Within PBEsol, Ge_Ga in tetragonal Sr3Ir4Ga4 (I-42m) (1/12 substitution) is found to have a density of states within about 0.4 eV of the Fermi level of 0.550 states/eV per atom.
rhombohedral CoCuAl5(11-20) surface (R3m) (film 4.2 angstroms in thickness) was studied in r2SCAN, where its work function equals 4.32 eV.
Within r2SCAN, L12 TiAl3 (Pm-3m) is found to have a density of states within about 0.4 eV of the Fermi level of 0.502 states/eV per atom.
Ni_Cu in rhombohedral beta-CuCNS (1/8 substitution) was studied in DD-RSH-CAM (remark: doubtful), where its calculated widest gap near the Fermi level equals 2.749 eV. Experiment gives CuCNS (β, R3m) an optical gap of 3.6 eV (p-type, absorption edge at 345 nm, diffuse reflectance).
Within M11, Cr_Sb^0 in orthorhombic CrMnSb2O8 (Cmmm) (simulation box of 24 atoms) (remark: not the ground state) is found to have a calculated widest gap near the Fermi level of 1.516 eV, a calculated gap between filled and empty levels of 0.000 eV, a net spin moment of the cell of 15 μB and a largest spin moment on one atom of 3.968 μB.
Rb2YScS4 (P-3m1) was studied in PET-OMat-S (machine-learned potential), where its bulk modulus equals 45 GPa.
Within PBEsol+U, Pb2TiSnO6 (P4/mmm) is found to have a shear modulus (Hill average) of 91.52 GPa, a Young's modulus (Hill average) of 234.2 GPa, an elastic constant C11 of 299.9 GPa, an elastic constant C12 of 125.3 GPa, an elastic constant C13 of 109.7 GPa and an elastic constant C33 of 303.9 GPa.
orthorhombic Cu2GaBSe2S2 (Ama2) was studied in r2SCAN, where its energy of mixing from Cu2GaBSe4 and Cu2GaBS4 in the Ama2 structure equals 7.81 meV/atom.